DFT results

crystal & space group & system & method & remark & result \\
\hline
molybdite (MoO3) & - & As_Mo, dopant: As, 12.5% & r2SCAN+rVV10 & - & M_tot per cell 1 μ_B; largest single-site spin moment (m_max) 0.736 μ_B \\
ordered MoS0.5Se1.25Te0.25 & Pm & Nb_Mo (next to 2 S, 3 Se and 1 Te), 1 out of 16 & rev-vdW-DF2 & - & theoretical width of the largest electronic gap close to EF 0.420 eV; theoretical electronic gap between occupied and empty levels 0.000 eV \\
ordered Zr0.5Ti0.5Si0.75Ge0.25Te & Fmm2 & - & GGA-PBEsol & - & DOS near EF (about ±0.4 eV) 0.276 states/eV per atom; Voigt–Reuss–Hill shear modulus 59.44 GPa; Young's modulus (Voigt–Reuss–Hill average) 143.1 GPa; highest zone-center phonon frequency of the computed cell 335.8 cm^-1; energy of mixing ΔE_mix (reference states: ZrTiGe2Te2 and ZrTiSi2Te2, both in space group P4mm) 4.282 meV atom⁻¹; ν_VRH 0.203 \\
Hf2TiSe6 & C2/m & - & HSE06+D3 & - & V/N 24 Å^3/atom \\
Si5CGe4 & I-4 & - & HSE & - & theoretical band gap 1.2 eV \\
HgBr2 & P-3m1 & neutral V_Br, Br-rich environment, 27 atoms per supercell & rev-vdW-DF2 & - & E_f 2.3 eV \\
Ba6Mg2In (0 0 1) & Fmmm & slab thickness = 9.1 Å & r2SCAN+SOC & doubtful & DOS near EF (about ±0.2 eV) 1.149 states/eV per atom \\
CaMgIn & I4/mmm & neutral H_i, 30 atoms per supercell & r²SCAN & - & largest host-atom relaxation distance 0.092 Å \\
SrLaCoH6 & F-43m & (110) surface, 7.7 Å film & rMS-RPBEl & doubtful: it includes the strain energy of another functional's geometry & surface energy 0.6 J/m² \\
Ni8CrIn7 & Fd-3m & far pair & r²SCAN & - & DOS near EF (about ±0.4 eV) 0.517 states/eV per atom; spin polarization ratio near the Fermi energy -4.43 %; M_tot per cell 9.088 μ_B; largest single-site spin moment (m_max) 3.608 μ_B \\
HfTi2N2 & Immm & (010) surface, 4.1 Å film & HSE12s+SOC & - & work function 2.8 eV \\
Fe4Pd3Pt2 & Imm2 & - & r²SCAN & - & formation enthalpy -0.2 eV atom⁻¹ \\
Ag4GeSb3Te8 & R-3m & neutral Ag vacancy (site 1 of 2), 32-atom cell, from the pure elements & GGA-PBEsol & - & E_f 0.1 eV \\
L12 TaRh3 & Pm-3m & Zr_Ta, 1 out of 8 & BLYP & - & DOS near EF (about ±0.4 eV) 0.665 states/eV per atom \\
Sc3Rh2PdGa3 & P-62m & - & HSE & doubtful & DOS near EF (about ±0.2 eV) 0.483 states/eV per atom \\
alpha-WP2 & - & Y_W, 1 out of 12 & TM & doubtful: it includes the strain energy of another functional's geometry & substitutional energy 0.4 eV \\